DFT results

| Compound | Space group | Functional | Result |
|---|---|---|---|
| Sc4Ni2IrCu | R-3m | r2SCAN meta-GGA | Sc 3d partial density of states at the Fermi level per eV per Sc atom 0.48; Ni 3d partial density of states at the Fermi level per eV per Ni atom 0.48; Ir 5d partial density of states at the Fermi level per eV per Ir atom 0.22; Cu 3d partial density of states at the Fermi level per eV per Cu atom 0.086 |
| Fe4Co | I4/mmm | r2SCAN meta-GGA | formation enthalpy -0.11 eV/atom |
| Li2HfTiPt2Ga2 | P-4m2 | r2SCAN meta-GGA | m_e* in the ab plane 1.8 m0; effective mass of electrons along the crystallographic c axis 1.1 m0 |
| Dy2ReC2 | Pnma | r2SCAN meta-GGA | L* 70; a* value 2; b* (CIELAB color) -1; C* 2 |
| Sr2Ag12Al5 | R-3m | r2SCAN meta-GGA | imaginary part of the interband dielectric function at 0.5 eV 98; imaginary part of the interband dielectric function at 0.75 eV 94; imaginary part of the interband dielectric function at 1 eV 67; imaginary part of the interband dielectric function at 1.25 eV 39; imaginary part of the interband dielectric function at 1.5 eV 25; imaginary part of the interband dielectric function at 2 eV 12 |
| LaMoPO | P4/nmm | r2SCAN meta-GGA | real relative permittivity (n² − k²) at 633 nm 13; imaginary dielectric function ε_2(633 nm) 15 |
| HfFe4Al | F-43m | r2SCAN meta-GGA | Fe–Fe nearest-neighbor distance 2.41 Å; minimum Fe–Al interatomic distance 2.84 Å; minimum Hf–Fe interatomic distance 2.84 Å |
| RbTl2PuI6 | R3 | r2SCAN+U | formation enthalpy -1.24 eV/atom |